Calculated properties

Q: What does MACE-MPA-0 (machine-learned potential) give for TiNb2Mo3 (space group Cmm2) (+3.6% biaxial strain in the (100) plane, other dimensions held)?
A: The lowest zone-center optical phonon frequency (negative if imaginary) is 50.28 cm⁻¹.